DFT results

Within B3LYP-D4/C-PCM with 12 explicit outer waters, [Ce(OH)3(H2O)4]⁺ in aqueous solution (pentagonal bipyramid, spin multiplicity 1) is found to have a d_avg(Ce–OH) of 2.182 angstrom, an average Ce–OH₂ bond length of 2.547 angstrom, an average number of hydrogen bonds donated to outer-sphere water molecules of 10 and an average number of HBs accepted from the outer solvating waters of 5.